Simulation summary

formula	space group	case	theory	remark	result	lab value
AlAs6Ga6Sb	R3m	-	HISS+SOC	-	calculated widest DOS gap near the Fermi level E_F 0.520 eV; calculated electronic gap between occupied and empty levels 0.520 eV	-
Cd3S2Te	Cm	neutral Vac_S center (site 1 of 4), 36 atoms per supercell	HSE06	-	calculated widest DOS gap near the Fermi level E_F 1.879 eV; calculated electronic gap between occupied and empty levels 1.879 eV	-
GeHfO8Ti2	Pmm2	Bi_Ge center, substituted fraction x = 1/4	PBEsol	-	calculated widest DOS gap near the Fermi level E_F 0.973 eV; calculated electronic gap between occupied and empty levels 0.082 eV	-
As3Sr2Zn2	C2/m	-	HSE06	-	calculated widest DOS gap near the Fermi level E_F 0.658 eV; calculated electronic gap between occupied and empty levels 0.658 eV	-
chalcopyrite ZnSiP2	I-42d	Hf substituting for Zn, 1 in 8	HSE06	doubtful: a hybrid seldom loses a moment, so this one has probably kept a false state from its start	calculated widest DOS gap near the Fermi level E_F 1.512 eV; calculated electronic gap between occupied and empty levels 0.000 eV; total magnetization of the cell 0.000 Bohr magnetons; maximum spin magnetic moment on a single atom 0.000 Bohr magnetons	undoped ZnSiP2 (chalcopyrite, I-42d): band gap = 2.17 eV
CsIn5S8	C2/m	-	r2SCAN+D4	-	calculated widest DOS gap near the Fermi level E_F 1.950 eV; calculated electronic gap between occupied and empty levels 1.950 eV	-
LiYW2O8 (lithium yttrium tungstate)	P2/c	Hg_Li center, substituted fraction x = 1/4	r2SCAN	-	calculated widest DOS gap near the Fermi level E_F 2.865 eV; calculated electronic gap between occupied and empty levels 0.297 eV	-
F4La2S2Sr	I4/mmm	Te_S center, substituted fraction x = 1/8	DD-r2SCANH	-	calculated widest DOS gap near the Fermi level E_F 3.238 eV; calculated electronic gap between occupied and empty levels 3.238 eV	-
Ge4Se3Te	Pm	neutral Vac_Se center (site 1 of 3), 32 atoms per supercell	evGW0@r2SCAN	-	calculated widest DOS gap near the Fermi level E_F 0.697 eV; calculated electronic gap between occupied and empty levels 0.697 eV	-
AsCa3P2	P-62m	-	HSE06	-	calculated widest DOS gap near the Fermi level E_F 0.899 eV; calculated electronic gap between occupied and empty levels 0.899 eV	-
alamosite (lead metasilicate)	-	neutral Vac_Pb center (site 3 of 3), 60 atoms per supercell	PBEsol	-	calculated widest DOS gap near the Fermi level E_F 2.887 eV; calculated electronic gap between occupied and empty levels 0.000 eV	-
SrYBS4	P21/m	-	PBE0	-	calculated widest DOS gap near the Fermi level E_F 3.345 eV; calculated electronic gap between occupied and empty levels 3.345 eV	-
Ag2AsO6V	P-1	P_As center, substituted fraction x = 1/4	GAM	-	calculated widest DOS gap near the Fermi level E_F 1.641 eV; calculated electronic gap between occupied and empty levels 1.641 eV	-
GaHPRb	P3m1	Cs_Rb center, substituted fraction x = 1/9	DD-RSH-CAM	-	calculated widest DOS gap near the Fermi level E_F 2.910 eV; calculated electronic gap between occupied and empty levels 2.910 eV	-
Al2Ga6N5P3	Pm	-	HSE06	-	calculated widest DOS gap near the Fermi level E_F 0.975 eV; calculated electronic gap between occupied and empty levels 0.975 eV	-
Al4Ga3N7	Cm	-	DSH	-	calculated widest DOS gap near the Fermi level E_F 4.966 eV; calculated electronic gap between occupied and empty levels 4.966 eV	-
MgCdSTe	Pmm2	Sb substituting for Te, 1 in 8	HSE06	doubtful	calculated widest DOS gap near the Fermi level E_F 0.817 eV	-
double perovskite Ba2BiLuO6	-	neutral Vac_O center, 30 atoms per supercell	HSE06	-	calculated widest DOS gap near the Fermi level E_F 2.451 eV; calculated electronic gap between occupied and empty levels 2.451 eV	-
AlO4W	C2/m	-	r2SCAN-L	-	calculated widest DOS gap near the Fermi level E_F 1.298 eV; calculated electronic gap between occupied and empty levels 1.298 eV	-
LiNbO2 (lithium niobite)	P6_3/mmc	-	DD-r2SCANH	-	calculated widest DOS gap near the Fermi level E_F 2.433 eV; calculated electronic gap between occupied and empty levels 2.433 eV	-
Na2SiTeO6	R3	-	r2SCAN0	-	calculated widest DOS gap near the Fermi level E_F 6.579 eV; calculated electronic gap between occupied and empty levels 6.579 eV	-
Bi2CaO4	C2/m	-	HSE06	-	calculated widest DOS gap near the Fermi level E_F 2.909 eV; calculated electronic gap between occupied and empty levels 2.909 eV	-
HNa3Te	P6_3/mmc	Se_Te center, substituted fraction x = 1/6	PBEsol+D3(BJ)	-	calculated widest DOS gap near the Fermi level E_F 2.469 eV; calculated electronic gap between occupied and empty levels 2.469 eV	-
GeSb2Sc2Te7	P-3m1	Bi_Te center (next to 3 Sc), substituted fraction x = 1/21	HSE06	doubtful	calculated widest DOS gap near the Fermi level E_F 0.464 eV; total magnetization of the cell 0.021 Bohr magnetons; maximum spin magnetic moment on a single atom 0.004 Bohr magnetons	-
Ba3Cl2O5Tb2	I4/mmm	Lu_Tb center, substituted fraction x = 1/4	HISS	doubtful: the cells may be in different spin or electronic states, so their differences needn't come from the stated change	calculated widest DOS gap near the Fermi level E_F 4.352 eV; calculated electronic gap between occupied and empty levels 4.352 eV	-
1T-titanium disulfide	-	Pd_Ti center, substituted fraction x = 1/9	HSE06	-	calculated widest DOS gap near the Fermi level E_F 0.744 eV; calculated electronic gap between occupied and empty levels 0.744 eV	undoped TiS2 (1T, P-3m1): band gap = 0.17 eV
F16Rb6S2Zr3	P1	far configuration	PBEsol	-	calculated widest DOS gap near the Fermi level E_F 2.264 eV; calculated electronic gap between occupied and empty levels 2.264 eV	-
chalcopyrite zinc germanium phosphide	-	-	HSE06	-	calculated widest DOS gap near the Fermi level E_F 1.907 eV; calculated electronic gap between occupied and empty levels 1.907 eV	band gap = 2.2 eV (chalcopyrite, 0 K, direct)
B5N4P	Imm2	-	GFN1-xTB (tight binding)	-	calculated widest DOS gap near the Fermi level E_F 3.365 eV; calculated electronic gap between occupied and empty levels 3.365 eV	-
AgS2	Cc	neutral S vacancy (site 4 of 4), 36-atom cell	HSE06	-	calculated widest DOS gap near the Fermi level E_F 2.086 eV; calculated electronic gap between occupied and empty levels 2.086 eV	-
Pb7S3Se3Te	Cm	-	HSE06	-	calculated widest DOS gap near the Fermi level E_F 0.787 eV; calculated electronic gap between occupied and empty levels 0.787 eV	-
M'-lutetium tantalate	P2/c	Cd_Lu center, substituted fraction x = 1/4	PBEsol	-	calculated widest DOS gap near the Fermi level E_F 4.027 eV; calculated electronic gap between occupied and empty levels 0.000 eV	-